Simulation summary

formula	symmetry	case	theory	remark	result
alpha-quartz SiO2	P3_221	vacancy-Mg pair (V_O–Mg_Si), total magnetization (μB): 0 for q = +2, 1 for q = +1, metastable minimum for q = +1	r2SCAN	it has rearranged away from the named sites; an unsure charge correction; from an extrapolated curve; such values missed their lab check	relaxation energy (charge +2, from the geometry of charge +1) 2.35 eV
monoclinic HfO2(001) hydroxylated to 7.6 bridged OH groups/nm²	-	N atom (bonded to 2 C and Hf; one of 2 alike) of intact adsorbed HfCp(NMe2)3, adsorption density 0.95 nm⁻²	r2SCAN on r2SCAN+rVV10 geometries	partly dissociated, with a bond stretched by over 18%; at best metastable, as a reacted form is lower	Bader charge of N (ground state) -1.26 e; Bader charge of N (with the core hole, counting its charge) -1.19 e; adsorbate's gain of Bader electrons with the core hole (which overstates the charge transfer) 0.15; range of the initial-state N 1s shifts over the like atoms (highest less lowest) 0.09 eV
TaCl5 adsorbed on GaN(0001), with OH on three in four of the top Ga atoms and H2O on the rest	-	coverage 0.95 per nm², intact	RPBE-D3//r2SCAN+rVV10	not checked against measurements; the slab has an unscreened polarization field; the surface is metastable, as it has a lower form; a bond of the surface opens	adsorption energy (negative if bound) -1.33 eV
pristine monoclinic ZrO2(-111)	-	C atom (bonded to 3 H and C; one of 2 alike) of intact adsorbed ZnEt2, adsorption density 0.75 nm⁻²	PBEsol ΔSCF on r2SCAN+rVV10 geometries	not checked against measurements	core-level C 1s binding-energy shift (relative to C bonded to 3 H and C in gaseous ZnEt2) -0.73 eV
surface step BH3* + Br* → BH2* + HBr* on the (110) face of tungsten	-	-	harmonic transition-state theory on RPBE//rev-vdW-DF2	a lower path, on which other bonds change too, may exist	log10 of the forward rate constant in s⁻¹ (200 °C, per site at unit coverages) -12.5; log10 of the forward rate constant in s⁻¹ (300 °C, per site at unit coverages) -7.8; log10 of the forward rate constant in s⁻¹ (400 °C, per site at unit coverages) -4.5; log10 of the backward rate constant in s⁻¹ (300 °C, per site at unit coverages) 8.0
the aqueous cleavage of the Si-Ge bond of Si(OH)3-GeH3 (a cluster model of SiGe) by F⁻ with NH4⁺	-	3 further explicit waters, etchant at 1 mol/L, its parts already together, associative path	LC-ωPBE-D3(BJ)/SMD//B3LYP-D4	this method missed its lab check; ωB97M-V's barriers for Ge and SiGe are far above those from measured etch rates	Gibbs energy barrier at 25 °C (largest rise from the reactants or any minimum reached first) 54.9 kJ/mol; log10 of the Eyring rate per bond in s⁻¹ (25 °C, 1 mol/L of preassociated etchant) 3.2
initially clean Si(100)-p(2×2) (asymmetric dimers) with 3.4 HF/nm² added	-	recoil ejection of H from the surface, single recoil event of 3.698 eV, H knocked outward at 0° to the surface normal, starting 0.08 Å below the highest atom, 1 H-Si bond to the substrate, 1.18 nm² supercell at 0 K	r2SCAN molecular dynamics	-	greatest force pulling the H back 2.96 eV/Å; rise of the H at the greatest force 0.62 Å; angle of its flight from the normal (as the H comes clear) 28 degrees; kinetic energy of its lateral motion (as the H comes clear) 0.05 eV; kinetic energy of the slab (as the H comes clear) 0.03 eV; largest displacement in the slab (as the H comes clear) 0.07 Å
reaction GeH3-H + OH⁻ in water with N(CH3)4⁺, breaking the Ge-H bond	-	3 more waters included explicitly, 1 mol dm⁻³ etchant with its components already associated, proceeds associatively	r2SCAN-D4/SMD//B3LYP-D4	this method missed its lab check; the vibrations don't confirm a saddle	Gibbs energy of the first transition state relative to the separated reactants (Ge-O forms, 25 °C) 106.9 kJ/mol
silicon vacancy near the interface between SiO2 and Si0.75Ge0.25(110) strained to the Si lattice	-	6.5 Å into Si0.75Ge0.25 from interface 2, site bonded to 2 Ge + 2 Si, E_F at the Si0.75Ge0.25 VBM, against Si	r2SCAN	one site in one model; not checked against measurements	formation energy (charge +2) 4.03 eV; formation energy (charge +1) 3.56 eV; formation energy (charge 0) 3.22 eV; formation energy (charge -1) 3.57 eV
Rh	Fm-3m	Cu_Rh + C_i defect complex, separated by 3.32 Å, 3 host atoms adjacent to both, 6 Rh around C, 108-site supercell	r2SCAN	-	change in the relaxation volume on pairing -0.1 Å³; largest displacement of a host atom 0.10 Å; Bader charge of Cu 0.23 e; shortest Cu-Rh distance 2.66 Å; displacement of Cu off the lattice site 0.04 Å; Bader charge of C -0.56 e
unpassivated germanium (100) in the p(2×2) tilted-dimer structure	-	C atom (bonded to 2 H, C and S) of intact adsorbed BuSH, adsorption density 0.78 nm⁻²	PBEsol ΔSCF on r2SCAN+rVV10 geometries	not checked against measurements; less sure, as electrons probably drifted into a level that the hole pulls down	core-level C 1s binding-energy shift (relative to C bonded to 2 H, C and S in gaseous BuSH) -1.04 eV
In2O3 in the amorphous phase	-	In atom (with a share of the trapped electrons; neighbours O at 2.12, 2.13, 2.19 and 2.38 Å; nearest metal In at 2.77 Å; 4.03 Å from the defect) at interstitial H (charge -1; as a hydroxyl; nearest metals In at 2.7 Å, In at 2.8 Å, In at 2.9 Å, In at 3.2 Å and In at 3.7 Å)	r2SCAN	not checked against measurements; a learned potential made the glass; metals trap two of the electrons, and in HSE06 such forms are almost never as stable as charge +1; without the cell's charged background, about 0.2 eV higher per unit of positive charge; with the core hole its sign may differ	initial-state In 1s binding-energy shift (relative to its element's mean in the defect-free film) 0.47 eV; initial-state In 1s binding-energy shift (relative to the same atom without the defect) 0.73 eV